First-principles data

Task: estimate the PBEsol result for rhombohedral BiPbAg2Li4(11-20) (space group R3m) (film 11.8 angstroms in thickness).
Answer: computed band gap 0.00 eV

Task: estimate the HSE06@PBE result for alpha-quartz SiO2(0001) (film 5.5 angstroms in thickness).
Answer: E_vac − E_VBM 9.65 eV
When SiO2 (amorphous) is measured, the ionisation energy is 9.4 eV.